Crystal & Symmetry & Theory & Bulk modulus B [GPa] \\
\hline
molybdenum iron silicide Mo$_{2}$Fe$_{3}$Si & P6$_{3}$/mmc & r²SCAN & 218 \\
Li$_{6}$O$_{6}$RbSb & R$\bar{3}$m & r²SCAN & 98 \\
ordered CdSe$_{0.25}$S$_{0.75}$ & Pmn2$_{1}$ & r2SCAN+rVV10 & 60 \\
BiCMg$_{2}$Sc & P4/mmm & r²SCAN & 84 \\